compound	space group	functional	photon energy at which the direct absorption coefficient reaches 10 μm⁻¹ [eV]
Mg2TiO4	Pbam	r²SCAN shifted to the HSE06 gap	5.29